Within HSE06, the (001) surface of GaTaO4 [C2/m] (12.8 Å film) is found to have a conduction band minimum below the vacuum level of 2.66 eV.
Within PBEsol, tetragonal KLiSe (potassium lithium selenide) [#129] is found to have an elastic modulus C44 of 13.75 GPa, a VRH Poisson's ratio of 0.243, a longitudinal sound velocity vl (polycrystalline) of 4.059 km s⁻¹, a polycrystalline transverse sound velocity of 2.364 km s⁻¹ and a Debye temperature derived from elastic moduli of 271.4 K.